Relaxed structures from a DFT study of interstitial H near the interface of pseudomorphic Al0.5Ga0.5N on GaN(0001)

They can include metastable forms and reference structures, such as a clean host or a free molecule. Learned potentials proposed many of the starting structures, and made any amorphous part.

A periodic cell (Al40Ga120HN160, charge +1), relaxed in r2SCAN:
321
Lattice="12.7344 0 0 0 11.0283 0 0 0 25.6158" pbc="T T T"
N 0.006 1.835 0.717
N 3.186 1.834 0.676
N 6.371 1.839 0.724
N 9.552 1.838 0.681
N 1.596 4.592 0.669
N 4.779 4.596 0.725
N 7.954 4.594 0.676
N 11.129 4.605 0.713
N 0 7.348 0.68
N 3.187 7.35 0.724
N 6.365 7.351 0.678
N 9.55 7.357 0.723
N 1.597 10.106 0.724
N 4.775 10.105 0.678
N 7.961 10.112 0.724
N 11.143 10.107 0.677
Ga 4.774 0.911 1.342
Ga 11.138 0.912 1.345
Ga 3.187 3.665 1.347
Ga 1.592 6.431 1.344
Ga 7.948 6.433 1.346
Ga 6.362 9.187 1.343
Ga 12.733 9.19 1.343
Ga 1.609 0.915 1.358
Ga 7.961 0.919 1.356
Ga 0.019 3.672 1.354
Ga 6.366 3.674 1.361
Ga 9.521 3.655 1.366
Ga 4.782 6.436 1.356
Ga 11.152 6.466 1.377
Ga 3.194 9.19 1.356
Ga 9.554 9.202 1.359
N 1.594 0.92 3.304
N 4.774 0.917 3.296
N 7.962 0.92 3.304
N 11.141 0.918 3.296
N 3.181 3.673 3.296
N 6.369 3.676 3.307
N 9.548 3.675 3.303
N 12.731 3.679 3.291
N 1.59 6.43 3.295
N 4.778 6.433 3.305
N 7.958 6.431 3.297
N 11.144 6.435 3.31
N 3.186 9.19 3.305
N 6.366 9.188 3.297
N 9.553 9.192 3.306
N 12.733 9.188 3.296
Ga 0 1.836 3.938
Ga 3.187 1.836 3.944
Ga 6.366 1.836 3.941
Ga 9.552 1.833 3.948
Ga 1.594 4.596 3.942
Ga 4.774 4.595 3.941
Ga 7.955 4.598 3.949
Ga 11.141 4.595 3.944
Ga 0.005 7.354 3.947
Ga 3.184 7.351 3.94
Ga 6.367 7.353 3.944
Ga 9.546 7.354 3.945
Ga 1.593 10.107 3.94
Ga 4.777 10.108 3.943
Ga 7.957 10.108 3.941
Ga 11.145 10.109 3.944
N 0 1.839 5.889
N 3.184 1.837 5.894
N 6.367 1.837 5.893
N 9.552 1.837 5.896
N 1.591 4.593 5.891
N 4.775 4.594 5.893
N 7.959 4.595 5.897
N 11.143 4.594 5.892
N 0.001 7.351 5.895
N 3.183 7.35 5.892
N 6.368 7.351 5.894
N 9.55 7.351 5.894
N 1.591 10.108 5.892
N 4.776 10.108 5.894
N 7.959 10.108 5.893
N 11.144 10.109 5.894
Ga 1.592 0.918 6.531
Ga 4.776 0.918 6.533
Ga 7.958 0.918 6.534
Ga 11.144 0.918 6.533
Ga 0 3.675 6.534
Ga 3.183 3.675 6.532
Ga 6.366 3.674 6.534
Ga 9.551 3.675 6.534
Ga 1.593 6.432 6.533
Ga 4.775 6.432 6.532
Ga 7.959 6.433 6.535
Ga 11.142 6.433 6.534
Ga 0.001 9.19 6.533
Ga 3.183 9.189 6.532
Ga 6.367 9.19 6.533
Ga 9.55 9.19 6.534
N 1.591 0.918 8.486
N 4.775 0.918 8.485
N 7.959 0.918 8.488
N 11.143 0.918 8.485
N -0.001 3.675 8.487
N 3.183 3.675 8.484
N 6.367 3.675 8.487
N 9.551 3.675 8.485
N 1.591 6.431 8.484
N 4.775 6.432 8.487
N 7.959 6.432 8.486
N 11.142 6.432 8.487
N 0 9.189 8.485
N 3.183 9.189 8.486
N 6.367 9.189 8.485
N 9.551 9.189 8.487
Ga -0.001 1.836 9.124
Ga 3.184 1.837 9.12
Ga 6.366 1.836 9.124
Ga 9.552 1.837 9.121
Ga 1.593 4.594 9.121
Ga 4.774 4.593 9.123
Ga 7.96 4.595 9.122
Ga 11.141 4.593 9.125
Ga 0.001 7.352 9.121
Ga 3.182 7.35 9.123
Ga 6.368 7.352 9.121
Ga 9.55 7.351 9.124
Ga 1.591 10.108 9.123
Ga 4.776 10.108 9.12
Ga 7.958 10.107 9.124
Ga 11.144 10.109 9.121
N 3.185 1.838 11.074
N 6.365 1.835 11.08
N 9.553 1.838 11.075
N 12.732 1.836 11.081
N 1.593 4.595 11.075
N 4.772 4.592 11.08
N 7.961 4.595 11.075
N 11.14 4.592 11.081
N 3.18 7.349 11.08
N 9.549 7.349 11.081
N 0.002 7.352 11.075
N 6.369 7.352 11.075
N 1.589 10.107 11.08
N 4.777 10.109 11.074
N 7.957 10.107 11.08
N 11.145 10.109 11.075
Ga 1.593 0.918 11.708
Ga 4.773 0.917 11.717
Ga 7.96 0.919 11.707
Ga 11.141 0.917 11.719
Ga 0.001 3.676 11.709
Ga 3.181 3.673 11.718
Ga 6.368 3.676 11.707
Ga 9.549 3.674 11.719
Ga 1.589 6.43 11.718
Ga 4.776 6.433 11.707
Ga 7.957 6.431 11.718
Ga 11.144 6.433 11.708
Ga 3.185 9.19 11.707
Ga 6.365 9.188 11.717
Ga 9.552 9.19 11.708
Ga 12.732 9.188 11.718
N 1.623 0.936 13.662
N 4.744 0.9 13.684
N 7.992 0.936 13.661
N 11.112 0.9 13.686
N 0.031 3.693 13.663
N 3.152 3.657 13.685
N 6.399 3.693 13.661
N 9.521 3.657 13.686
N 1.56 6.413 13.686
N 7.929 6.414 13.685
N 11.175 6.45 13.663
N 4.807 6.45 13.66
N 3.215 9.207 13.66
N 6.337 9.171 13.684
N 9.583 9.207 13.662
N 12.703 9.17 13.686
Ga 0.002 1.838 14.277
Al 3.184 1.837 14.263
Ga 6.369 1.837 14.274
Al 9.552 1.837 14.264
Al 1.592 4.594 14.265
Ga 4.777 4.595 14.274
Al 7.96 4.594 14.263
Ga 11.144 4.595 14.277
Al 0.001 7.351 14.265
Ga 3.185 7.351 14.274
Al 6.368 7.351 14.261
Ga 9.553 7.352 14.276
Ga 1.593 10.109 14.275
Al 4.776 10.108 14.262
Ga 7.96 10.109 14.274
Al 11.143 10.108 14.264
N 3.151 1.817 16.161
N 9.52 1.819 16.163
N 0.031 1.855 16.24
N 6.398 1.853 16.235
N 1.558 4.574 16.164
N 4.805 4.611 16.235
N 7.928 4.574 16.162
N 11.173 4.611 16.241
N 6.335 7.332 16.159
N 12.701 7.331 16.164
N 3.212 7.367 16.235
N 9.582 7.368 16.238
N 1.622 10.125 16.237
N 4.743 10.088 16.159
N 7.989 10.126 16.235
N 11.111 10.09 16.162
Al 1.597 0.919 16.797
Ga 4.769 0.912 16.797
Al 7.964 0.92 16.795
Ga 11.136 0.913 16.801
Al 0.005 3.677 16.8
Ga 3.176 3.67 16.799
Al 6.371 3.676 16.793
Ga 9.543 3.671 16.801
Ga 1.585 6.427 16.801
Al 4.78 6.435 16.793
Ga 7.95 6.428 16.797
Al 11.147 6.434 16.799
Al 3.189 9.191 16.794
Ga 6.36 9.185 16.797
Al 9.555 9.193 16.795
Ga 12.727 9.184 16.8
N 1.628 0.936 18.696
N 7.996 0.94 18.692
N 0.035 3.695 18.703
N 6.402 3.694 18.69
N 4.811 6.453 18.69
N 11.177 6.451 18.701
N 3.22 9.208 18.691
N 9.586 9.211 18.694
N 4.745 0.898 18.76
N 11.113 0.9 18.768
N 3.152 3.655 18.764
N 9.52 3.658 18.77
N 1.56 6.412 18.767
N 7.926 6.415 18.761
N 6.336 9.171 18.761
N 12.703 9.168 18.764
Ga 0.011 1.837 19.328
Al 3.183 1.832 19.324
Ga 6.375 1.84 19.323
Al 9.547 1.833 19.325
Al 1.591 4.591 19.329
Ga 4.784 4.6 19.32
Al 7.95 4.594 19.32
Ga 11.15 4.598 19.326
Al 12.732 7.349 19.328
Ga 3.193 7.355 19.324
Al 6.362 7.35 19.324
Ga 9.553 7.359 19.321
Ga 1.602 10.108 19.323
Al 4.772 10.105 19.324
Ga 7.965 10.114 19.323
Al 11.14 10.105 19.326
N 3.155 1.812 21.22
N 9.518 1.818 21.226
N 1.557 4.568 21.232
N 7.918 4.578 21.218
N 6.331 7.332 21.221
N 12.699 7.328 21.228
N 4.742 10.085 21.22
N 11.111 10.089 21.223
N 0.038 1.856 21.304
N 6.4 1.855 21.289
N 4.808 4.614 21.284
N 11.172 4.613 21.316
N 3.216 7.365 21.291
N 9.576 7.375 21.291
N 1.626 10.118 21.289
N 7.989 10.131 21.289
Al 0.003 3.678 21.834
Ga 3.19 3.663 21.846
Al 6.365 3.674 21.847
Ga 9.527 3.67 21.83
Al 11.14 6.447 21.839
Al 9.552 9.201 21.848
Al 1.61 0.908 21.85
Ga 4.773 0.907 21.855
Al 7.961 0.922 21.857
Ga 11.137 0.912 21.853
Ga 1.588 6.428 21.853
Al 4.781 6.433 21.855
Ga 7.944 6.431 21.85
Al 3.193 9.187 21.855
Ga 6.359 9.185 21.855
Ga 12.729 9.185 21.857
N 1.666 0.899 23.748
N 6.386 3.685 23.745
N 11.152 6.503 23.748
N 9.579 9.239 23.748
N 4.754 0.887 23.817
N 8 0.948 23.755
N 11.115 0.9 23.819
N 0.208 3.597 23.752
N 3.2 3.639 23.809
N 9.451 3.654 23.806
N 1.564 6.405 23.82
N 4.816 6.449 23.755
N 7.921 6.414 23.82
N 3.232 9.197 23.753
N 6.338 9.17 23.818
N 12.703 9.163 23.821
Ga 0.052 1.718 24.396
Al 3.204 1.821 24.396
Ga 6.371 1.834 24.389
Al 9.549 1.826 24.405
Al 1.716 4.609 24.399
Ga 4.796 4.598 24.391
Al 7.88 4.595 24.398
Al 0.01 7.351 24.404
Ga 3.202 7.356 24.39
Al 6.357 7.357 24.397
Ga 9.505 7.427 24.393
Ga 1.617 10.081 24.39
Al 4.779 10.102 24.396
Ga 7.953 10.128 24.39
Al 11.142 10.103 24.397
H 12.383 3.936 24.532
Ga 10.745 4.829 24.477

A periodic cell (Al40Ga120HN160, charge +1), relaxed in r2SCAN:
321
Lattice="12.7344 0 0 0 11.0283 0 0 0 25.6158" pbc="T T T"
H 2.2 2.404 0.363
N 3.064 1.898 0.617
N 0.013 1.826 0.728
N 9.541 1.839 0.675
N 6.345 1.85 0.714
N 1.608 4.581 0.682
N 4.806 4.62 0.718
N 7.963 4.597 0.676
N 11.152 4.587 0.723
N 3.187 7.347 0.722
N 12.727 7.336 0.674
N 6.369 7.365 0.674
N 9.553 7.353 0.722
N 1.582 10.071 0.718
N 4.751 10.124 0.671
N 7.954 10.117 0.72
N 11.137 10.106 0.678
Ga 7.965 0.924 1.346
Ga 11.121 0.912 1.335
Ga 9.548 3.675 1.337
Ga 1.58 6.435 1.336
Ga 7.957 6.434 1.336
Ga 11.141 6.428 1.349
Ga 6.366 9.19 1.334
Ga 9.55 9.192 1.347
Ga 12.705 9.159 1.338
Ga 1.503 0.803 1.424
Ga 4.834 0.878 1.362
Ga 0.002 3.677 1.362
Ga 6.389 3.692 1.354
Ga 3.235 3.809 1.413
Ga 4.796 6.462 1.352
Ga 3.181 9.176 1.355
N 1.583 0.908 3.33
N 4.752 0.928 3.28
N 7.949 0.924 3.296
N 11.134 0.918 3.292
N 0.002 3.674 3.308
N 3.187 3.685 3.322
N 6.367 3.681 3.303
N 9.546 3.675 3.293
N 1.587 6.431 3.293
N 4.776 6.437 3.303
N 7.952 6.435 3.293
N 11.14 6.432 3.301
N 3.178 9.189 3.303
N 6.355 9.197 3.289
N 9.545 9.193 3.299
N 12.726 9.185 3.295
Ga 6.365 1.847 3.94
Ga 9.544 1.84 3.939
Ga 7.963 4.601 3.941
Ga 11.136 4.595 3.939
Ga 3.18 7.348 3.941
Ga 12.727 7.348 3.943
Ga 6.368 7.359 3.941
Ga 9.546 7.353 3.935
Ga 4.766 10.104 3.944
Ga 7.953 10.111 3.935
Ga 11.135 10.108 3.94
Ga 3.171 1.843 3.951
Ga 12.714 1.84 3.952
Ga 1.58 4.604 3.956
Ga 4.79 4.608 3.961
Ga 1.582 10.086 3.961
N 3.178 1.839 5.893
N 6.359 1.838 5.887
N 9.545 1.838 5.89
N 12.728 1.837 5.897
N 1.588 4.596 5.9
N 4.774 4.598 5.902
N 7.956 4.596 5.892
N 11.139 4.594 5.891
N 3.18 7.352 5.892
N 6.364 7.356 5.891
N 9.547 7.352 5.888
N 12.731 7.351 5.893
N 1.586 10.105 5.902
N 4.769 10.113 5.889
N 7.954 10.111 5.887
N 11.138 10.109 5.891
Ga 1.585 0.917 6.538
Ga 4.77 0.92 6.536
Ga 7.954 0.918 6.53
Ga 11.135 0.917 6.535
Ga 3.181 3.678 6.538
Ga 6.367 3.676 6.537
Ga 9.547 3.676 6.532
Ga 12.728 3.676 6.538
Ga 1.588 6.436 6.537
Ga 4.773 6.438 6.538
Ga 7.956 6.435 6.531
Ga 11.137 6.432 6.532
Ga 3.18 9.188 6.538
Ga 6.364 9.193 6.531
Ga 9.545 9.19 6.53
Ga 12.726 9.187 6.537
N 1.588 0.918 8.488
N 4.771 0.919 8.484
N 7.954 0.919 8.483
N 11.138 0.918 8.484
N 3.181 3.675 8.486
N 6.364 3.675 8.487
N 9.547 3.675 8.482
N 12.73 3.675 8.489
N 1.589 6.433 8.486
N 4.772 6.434 8.488
N 7.955 6.433 8.482
N 11.139 6.432 8.485
N 3.181 9.189 8.488
N 6.363 9.191 8.482
N 9.546 9.19 8.483
N 12.73 9.189 8.486
Ga 3.181 1.838 9.125
Ga 6.363 1.837 9.126
Ga 9.547 1.838 9.121
Ga 12.728 1.836 9.126
Ga 1.589 4.595 9.124
Ga 4.772 4.594 9.126
Ga 7.958 4.596 9.122
Ga 11.137 4.594 9.125
Ga 3.179 7.351 9.128
Ga 6.366 7.353 9.122
Ga 9.546 7.351 9.123
Ga 12.731 7.351 9.124
Ga 1.587 10.107 9.126
Ga 4.774 10.11 9.124
Ga 7.954 10.108 9.123
Ga 11.139 10.109 9.123
N 3.183 1.838 11.075
N 6.362 1.835 11.079
N 9.55 1.838 11.073
N 12.729 1.835 11.08
N 1.592 4.595 11.075
N 4.771 4.593 11.08
N 7.959 4.595 11.073
N 11.137 4.592 11.079
N 3.179 7.35 11.081
N 9.546 7.35 11.078
N -0.001 7.352 11.075
N 6.367 7.353 11.073
N 1.587 10.107 11.08
N 4.775 10.11 11.074
N 7.954 10.107 11.078
N 11.142 10.109 11.074
Ga 1.59 0.918 11.71
Ga 4.771 0.917 11.72
Ga 7.958 0.918 11.708
Ga 11.137 0.917 11.719
Ga 3.179 3.674 11.72
Ga 6.367 3.676 11.709
Ga 9.546 3.674 11.719
Ga 12.733 3.676 11.709
Ga 1.587 6.431 11.72
Ga 4.775 6.433 11.709
Ga 7.955 6.431 11.718
Ga 11.141 6.433 11.709
Ga 3.182 9.19 11.71
Ga 6.363 9.188 11.719
Ga 9.549 9.19 11.708
Ga 12.729 9.188 11.719
N 1.622 0.936 13.661
N 4.743 0.899 13.685
N 7.989 0.936 13.66
N 11.11 0.899 13.684
N 0.03 3.693 13.661
N 3.151 3.656 13.685
N 6.398 3.693 13.66
N 9.518 3.656 13.683
N 1.559 6.413 13.684
N 4.806 6.45 13.66
N 7.927 6.414 13.683
N 11.173 6.45 13.66
N 3.214 9.207 13.661
N 6.335 9.171 13.684
N 9.581 9.207 13.659
N 12.702 9.171 13.684
Ga 0 1.837 14.277
Al 3.183 1.837 14.266
Ga 6.368 1.837 14.277
Al 9.55 1.837 14.264
Al 1.591 4.593 14.265
Ga 4.776 4.594 14.277
Al 7.959 4.594 14.264
Ga 11.143 4.594 14.276
Al -0.001 7.351 14.264
Ga 3.184 7.351 14.276
Al 6.367 7.351 14.264
Ga 9.551 7.351 14.276
Ga 1.592 10.108 14.277
Al 4.775 10.108 14.265
Ga 7.959 10.108 14.276
Al 11.142 10.108 14.264
N 3.151 1.817 16.162
N 9.518 1.817 16.16
N 0.03 1.853 16.236
N 6.397 1.853 16.236
N 1.559 4.574 16.161
N 4.805 4.61 16.236
N 7.927 4.574 16.16
N 11.172 4.61 16.235
N 6.335 7.331 16.16
N 12.701 7.331 16.16
N 3.213 7.367 16.235
N 9.581 7.367 16.235
N 1.621 10.124 16.237
N 4.743 10.088 16.161
N 7.989 10.124 16.235
N 11.109 10.088 16.16
Al 1.596 0.919 16.799
Ga 4.768 0.912 16.802
Al 7.964 0.919 16.797
Ga 11.134 0.912 16.801
Al 0.004 3.677 16.797
Ga 3.176 3.67 16.802
Al 6.373 3.677 16.796
Ga 9.543 3.67 16.801
Ga 1.584 6.427 16.801
Al 4.78 6.434 16.796
Ga 7.952 6.427 16.801
Al 11.147 6.433 16.798
Al 3.188 9.19 16.796
Ga 6.36 9.183 16.8
Al 9.555 9.19 16.797
Ga 12.726 9.183 16.801
N 1.628 0.937 18.696
N 7.996 0.937 18.693
N 0.035 3.694 18.693
N 6.405 3.695 18.692
N 4.812 6.452 18.693
N 11.178 6.45 18.694
N 3.219 9.207 18.692
N 9.586 9.208 18.693
N 4.745 0.898 18.766
N 11.111 0.898 18.763
N 3.153 3.655 18.766
N 9.521 3.655 18.764
N 1.56 6.412 18.763
N 7.929 6.412 18.763
N 6.337 9.169 18.762
N 12.702 9.168 18.763
Ga 0.006 1.841 19.325
Al 3.181 1.833 19.327
Ga 6.379 1.841 19.322
Al 9.548 1.833 19.327
Al 1.587 4.591 19.325
Ga 4.786 4.599 19.323
Al 7.958 4.591 19.327
Ga 11.151 4.597 19.328
Al 6.365 7.347 19.326
Al 12.73 7.347 19.327
Ga 3.192 7.353 19.326
Ga 9.559 7.354 19.328
Ga 1.599 10.108 19.324
Al 4.773 10.101 19.323
Ga 7.968 10.111 19.327
Al 11.139 10.104 19.327
N 3.152 1.814 21.23
N 9.518 1.815 21.223
N 1.556 4.573 21.223
N 7.928 4.573 21.223
N 6.335 7.329 21.223
N 12.7 7.328 21.224
N 4.742 10.081 21.22
N 11.108 10.086 21.223
N 0.031 1.853 21.293
N 6.405 1.856 21.29
N 4.812 4.613 21.29
N 11.177 4.609 21.295
N 3.216 7.366 21.293
N 9.584 7.368 21.294
N 1.623 10.12 21.29
N 7.992 10.125 21.294
Al 1.59 0.912 21.842
Ga 4.782 0.904 21.829
Ga 3.179 3.679 21.838
Al 7.969 0.919 21.855
Ga 11.134 0.91 21.854
Al 0.006 3.675 21.859
Al 6.377 3.679 21.853
Ga 9.546 3.669 21.856
Ga 1.584 6.428 21.853
Al 4.783 6.436 21.855
Ga 7.954 6.426 21.855
Al 11.147 6.432 21.858
Al 3.188 9.187 21.853
Ga 6.363 9.181 21.853
Al 9.556 9.189 21.858
Ga 12.724 9.18 21.854
N 1.631 0.93 23.745
N 4.763 0.887 23.804
N 7.998 0.939 23.756
N 11.11 0.895 23.821
N 0.044 3.69 23.762
N 3.158 3.653 23.809
N 6.407 3.697 23.755
N 9.521 3.654 23.82
N 1.561 6.41 23.82
N 7.926 6.412 23.819
N 11.179 6.449 23.757
N 4.814 6.453 23.755
N 3.22 9.208 23.755
N 6.334 9.168 23.819
N 9.586 9.209 23.757
N 12.699 9.165 23.82
Al 3.212 1.817 24.266
Ga 0.002 1.831 24.374
Ga 6.383 1.844 24.368
Al 9.55 1.837 24.388
Al 1.596 4.596 24.383
Ga 4.789 4.601 24.373
Al 7.963 4.595 24.39
Ga 11.151 4.594 24.383
Al 6.369 7.35 24.387
Al 12.73 7.345 24.388
Ga 3.191 7.351 24.38
Ga 9.557 7.352 24.383
Ga 1.594 10.101 24.373
Al 4.774 10.099 24.378
Ga 7.966 10.11 24.379
Al 11.138 10.102 24.391

A periodic cell (Al40Ga120HN160, charge -1), relaxed in r2SCAN:
321
Lattice="12.7344 0 0 0 11.0283 0 0 0 25.6158" pbc="T T T"
N 3.19 1.841 0.69
N 6.365 1.843 0.735
N 9.514 1.818 0.746
N 1.59 4.596 0.684
N 4.778 4.6 0.735
N 7.959 4.598 0.682
N 0.004 7.36 0.691
N 3.188 7.354 0.734
N 6.365 7.354 0.688
N 9.55 7.363 0.736
N 1.602 10.108 0.734
N 4.776 10.112 0.69
N 7.957 10.109 0.736
N 11.143 10.111 0.683
N 0.039 1.819 0.782
N 11.144 4.641 0.783
Ga 4.773 0.923 1.337
Ga 11.14 0.927 1.343
Ga 3.176 3.675 1.337
Ga 6.377 3.682 1.349
Ga 9.555 3.672 1.343
Ga 1.585 6.43 1.337
Ga 4.782 6.438 1.35
Ga 7.958 6.432 1.336
Ga 3.192 9.193 1.35
Ga 6.364 9.188 1.337
Ga 9.556 9.202 1.347
Ga 12.733 9.195 1.335
Ga 1.615 0.916 1.363
Ga 7.95 0.917 1.365
Ga 12.731 3.676 1.352
Ga 11.149 6.459 1.364
N 1.606 0.918 3.326
N 4.775 0.921 3.304
N 7.952 0.918 3.328
N 11.143 0.918 3.313
N 0.005 3.681 3.318
N 3.183 3.678 3.303
N 6.37 3.68 3.311
N 9.548 3.68 3.313
N 1.592 6.435 3.303
N 4.779 6.436 3.31
N 7.958 6.436 3.303
N 11.146 6.449 3.327
N 0.002 9.195 3.304
N 3.189 9.192 3.311
N 6.365 9.19 3.303
N 9.553 9.197 3.311
Ga 0.004 1.839 3.929
Ga 3.189 1.842 3.941
Ga 6.365 1.841 3.938
Ga 9.55 1.84 3.933
Ga 1.593 4.598 3.936
Ga 4.776 4.597 3.931
Ga 7.961 4.599 3.937
Ga 11.143 4.602 3.929
Ga 0.005 7.36 3.939
Ga 3.185 7.353 3.931
Ga 6.369 7.355 3.935
Ga 9.549 7.359 3.936
Ga 1.595 10.109 3.937
Ga 4.778 10.113 3.935
Ga 7.958 10.109 3.937
Ga 11.145 10.113 3.937
N 0.003 1.84 5.896
N 3.187 1.842 5.902
N 6.366 1.842 5.9
N 9.552 1.841 5.899
N 1.595 4.599 5.899
N 4.777 4.598 5.894
N 7.959 4.599 5.899
N 11.144 4.599 5.896
N 0.004 7.356 5.901
N 3.186 7.355 5.895
N 6.368 7.355 5.897
N 9.55 7.356 5.899
N 1.594 10.11 5.899
N 4.777 10.113 5.897
N 7.959 10.11 5.9
N 11.145 10.111 5.9
Ga 1.593 0.922 6.524
Ga 4.777 0.922 6.528
Ga 7.96 0.922 6.524
Ga 11.145 0.923 6.522
Ga 0.001 3.679 6.522
Ga 3.186 3.68 6.526
Ga 6.367 3.68 6.526
Ga 9.553 3.679 6.522
Ga 1.594 6.436 6.526
Ga 4.776 6.436 6.524
Ga 7.96 6.437 6.526
Ga 11.144 6.436 6.523
Ga 0.002 9.194 6.528
Ga 3.185 9.192 6.526
Ga 6.368 9.193 6.526
Ga 9.552 9.193 6.527
N 1.593 0.922 8.486
N 4.777 0.921 8.486
N 7.96 0.922 8.486
N 11.144 0.922 8.483
N 0.001 3.679 8.485
N 3.186 3.68 8.485
N 6.368 3.679 8.488
N 9.552 3.679 8.483
N 1.594 6.436 8.485
N 4.776 6.436 8.486
N 7.96 6.437 8.485
N 11.144 6.437 8.486
N 0.002 9.194 8.486
N 3.185 9.193 8.487
N 6.368 9.193 8.485
N 9.552 9.193 8.488
Ga 0 1.84 9.115
Ga 3.186 1.842 9.114
Ga 6.368 1.84 9.117
Ga 9.553 1.842 9.113
Ga 1.594 4.598 9.114
Ga 4.776 4.598 9.118
Ga 7.962 4.599 9.114
Ga 11.143 4.597 9.115
Ga 0.002 7.356 9.114
Ga 3.184 7.354 9.117
Ga 6.369 7.356 9.115
Ga 9.551 7.354 9.117
Ga 1.593 10.112 9.117
Ga 4.778 10.112 9.116
Ga 7.959 10.112 9.117
Ga 11.145 10.114 9.114
N -0.001 1.84 11.075
N 3.188 1.842 11.071
N 6.366 1.84 11.076
N 9.554 1.842 11.07
N 1.596 4.599 11.07
N 4.774 4.597 11.077
N 7.962 4.599 11.07
N 11.142 4.596 11.075
N 0.004 7.356 11.07
N 3.183 7.354 11.076
N 6.37 7.357 11.071
N 9.55 7.354 11.076
N 1.591 10.111 11.076
N 4.779 10.113 11.071
N 7.958 10.111 11.076
N 11.146 10.114 11.071
Ga 1.595 0.923 11.702
Ga 4.775 0.921 11.713
Ga 7.962 0.923 11.702
Ga 11.142 0.921 11.713
Ga 0.003 3.68 11.702
Ga 3.183 3.678 11.713
Ga 6.37 3.68 11.703
Ga 9.55 3.678 11.712
Ga 1.592 6.435 11.713
Ga 4.778 6.437 11.704
Ga 7.958 6.435 11.713
Ga 11.146 6.437 11.701
Ga 0 9.192 11.713
Ga 3.187 9.194 11.704
Ga 6.367 9.192 11.714
Ga 9.553 9.194 11.702
N 1.626 0.941 13.654
N 4.746 0.904 13.678
N 7.992 0.941 13.654
N 11.113 0.904 13.678
N 0.034 3.698 13.653
N 3.155 3.661 13.678
N 6.4 3.698 13.654
N 9.521 3.661 13.677
N 1.564 6.419 13.678
N 7.929 6.419 13.678
N 4.809 6.456 13.655
N 11.176 6.455 13.652
N 3.218 9.212 13.655
N 6.337 9.176 13.679
N 9.584 9.212 13.653
N 12.706 9.176 13.677
Ga 0.004 1.842 14.273
Al 3.187 1.841 14.262
Ga 6.37 1.842 14.274
Al 9.553 1.841 14.26
Al 1.595 4.599 14.261
Ga 4.779 4.6 14.274
Al 7.96 4.599 14.261
Ga 11.146 4.599 14.272
Al 0.002 7.356 14.26
Ga 3.187 7.357 14.276
Al 6.369 7.356 14.263
Ga 9.554 7.356 14.272
Ga 1.596 10.113 14.274
Al 4.778 10.113 14.264
Ga 7.962 10.113 14.274
Al 11.145 10.112 14.261
N 3.154 1.821 16.153
N 9.519 1.821 16.151
N 0.033 1.858 16.227
N 6.398 1.858 16.228
N 1.563 4.58 16.152
N 4.807 4.617 16.229
N 7.926 4.58 16.153
N 11.175 4.616 16.226
N 6.335 7.339 16.155
N 12.704 7.336 16.15
N 3.216 7.375 16.23
N 9.582 7.372 16.226
N 1.625 10.13 16.229
N 4.745 10.095 16.157
N 7.99 10.13 16.228
N 11.112 10.091 16.153
Al 1.6 0.924 16.799
Ga 4.77 0.919 16.81
Al 7.965 0.924 16.798
Ga 11.137 0.916 16.801
Al 0.007 3.682 16.795
Ga 3.179 3.674 16.803
Al 6.372 3.681 16.797
Ga 9.544 3.675 16.8
Ga 1.586 6.434 16.802
Al 4.782 6.441 16.801
Ga 7.953 6.434 16.802
Al 11.149 6.44 16.796
Al 3.191 9.198 16.803
Ga 6.362 9.191 16.809
Al 9.556 9.195 16.798
Ga 12.731 9.187 16.803
N 1.633 0.942 18.686
N 7.995 0.942 18.686
N 0.04 3.701 18.681
N 6.4 3.697 18.685
N 4.813 6.459 18.691
N 11.18 6.459 18.683
N 3.222 9.217 18.693
N 9.584 9.21 18.685
N 4.747 0.906 18.765
N 11.113 0.899 18.752
N 3.157 3.659 18.755
N 9.518 3.662 18.751
N 1.563 6.422 18.754
N 7.927 6.423 18.754
N 6.338 9.179 18.764
N 12.709 9.171 18.755
Ga 0.011 1.845 19.331
Al 3.18 1.838 19.341
Ga 6.382 1.846 19.345
Al 9.549 1.838 19.327
Al 1.594 4.598 19.322
Ga 4.785 4.604 19.338
Al 7.95 4.599 19.323
Ga 11.153 4.604 19.329
Al 12.731 7.349 19.338
Ga 3.193 7.363 19.34
Al 6.365 7.356 19.337
Ga 9.562 7.357 19.34
Ga 1.6 10.12 19.343
Al 4.773 10.113 19.341
Ga 7.972 10.121 19.345
Al 11.14 10.101 19.324
N 3.148 1.821 21.23
N 9.522 1.822 21.205
N 1.573 4.586 21.2
N 7.906 4.588 21.199
N 6.332 7.344 21.225
N 12.7 7.325 21.225
N 4.743 10.098 21.229
N 11.11 10.066 21.201
N 0.034 1.859 21.275
N 6.408 1.86 21.302
N 4.807 4.622 21.293
N 11.177 4.613 21.274
N 3.218 7.381 21.296
N 9.585 7.363 21.296
N 1.622 10.134 21.3
N 7.999 10.136 21.302
Ga 11.137 0.896 21.843
Al 0.02 3.688 21.847
Ga 9.529 3.683 21.843
Al 1.586 0.933 21.89
Ga 4.771 0.924 21.878
Al 7.988 0.937 21.895
Ga 3.175 3.677 21.87
Al 6.373 3.687 21.869
Ga 1.586 6.429 21.869
Al 4.782 6.445 21.871
Ga 7.949 6.43 21.869
Al 11.15 6.42 21.889
Al 3.189 9.204 21.875
Ga 6.364 9.197 21.876
Al 9.561 9.187 21.872
Ga 12.725 9.179 21.872
N 0.106 3.737 23.703
N 11.117 0.8 23.755
N 4.749 0.912 23.833
N 1.608 0.958 23.778
N 8.045 0.97 23.785
N 3.163 3.663 23.826
N 6.387 3.706 23.761
N 9.436 3.711 23.753
N 1.574 6.423 23.826
N 7.91 6.43 23.825
N 11.182 6.42 23.778
N 4.813 6.467 23.764
N 12.711 9.146 23.827
N 3.222 9.226 23.767
N 6.339 9.19 23.831
N 9.584 9.186 23.764
Al 3.169 1.841 24.402
Ga 6.405 1.847 24.393
Al 9.689 1.918 24.444
Ga 12.635 1.896 24.424
Ga 11.143 4.478 24.424
Al 1.603 4.602 24.392
Ga 4.78 4.605 24.395
Al 7.936 4.61 24.389
Ga 9.567 7.331 24.393
Al 12.727 7.328 24.403
Ga 3.19 7.371 24.394
Al 6.365 7.37 24.402
Ga 1.586 10.133 24.392
Al 4.776 10.122 24.404
Ga 7.987 10.14 24.394
Al 11.143 10.078 24.388
H 11.127 2.748 25.028
